HSE06 without dispersion (on r2SCAN+rVV10's structures) run on RbTe3 [Cmcm], scheme: MBD-FI, parts: layers finished: exfoliation energy (HSE06, no vdW correction) = 1.0 meV/Å^2
r2SCAN+rVV10 run on InSc3N2 [P63/mmc] finished: bulk modulus = 133 GPa
r²SCAN run on NbMgTl3K8O3F12 [I4mm] finished: bulk modulus = 46 GPa
r2SCAN+D4 run on Ge3AsTe6 [P21/m] finished: E_exf per unit area = 22.2 meV/Å^2, E_exf (no vdW term) = 8.1 meV/Å^2
r²SCAN run on Nb5C4H [I4/m] finished: heat of formation = -0.6 eV atom⁻¹
r2SCAN+rVV10 run on NaYTe2 [R-3m] finished: bulk modulus = 34 GPa
HSE06 run on Bi2BaO6 [P-31m] finished: calculated direct band gap = 2.88 eV, bandgap calculated with spin–orbit coupling (SOC) = 2.87 eV; vs experiment: optical gap 1.93 eV (diffuse reflectance)
r2SCAN+rVV10 run on CdI2-type magnesium bromide [P-3m1] finished: volume per atom = 26 A^3/atom